DFT results

| Crystal | Symmetry | System | Theory | Remark | Result |
|---|---|---|---|---|---|
| Nb4Cr4CN3 | Amm2 | neutral C interstitial, 24-atom cell | r2SCAN | - | average DOS within approximately ±0.4 eV of the Fermi level 0.374 states/eV per atom |
| GeSiO$_{4}$ | Cmmm | (010) slab, d$_{slab}$ = 12.3 Å | r2SCAN | - | valence band maximum below the vacuum level 8.13 eV |
| WSTe | - | Nb$_{\mathrm{W}}$ center (6-fold site) in a sheet, 1 out of 12 | r2SCAN+D3(BJ) | - | substitutional energy -1.13 eV |
| Pt4Pd5In4 | P-1 | neutral Pd-on-Pt antisite (site 1 of 2), 26-atom cell, from the pure elements | PET-OMAD-S (machine-learned potential) | - | E$_{f}$ -0.23 eV |
| Y$_{2}$IrRh$_{3}$Ge$_{4}$ | P-4m2 | V$_{\mathrm{Y}}^{0}$ center, 30 atoms/cell | HSE06 | - | average DOS within approximately ±0.4 eV of the Fermi level 0.317 states/eV per atom |
| Ta$_{4}$AuSiC$_{2}$ | P-6m2 | - | PBEsol | - | lowest zone-centre optic mode frequency (negative when imaginary) 65.15 cm⁻¹ |
| La$_{5}$RuTe$_{4}$ | I4/m | (001) slab, d$_{slab}$ = 6.4 Å | vdW-DF3-opt2 | doubtful: it includes the strain energy of another functional's geometry | surface energy per unit area 0.58 J/m² |
| ScCoC$_{2}$ | - | (100) surface slab, roughly 12 Å in thickness, outermost Co sites occupied by Ir | GAM | - | work function φ 4.21 eV |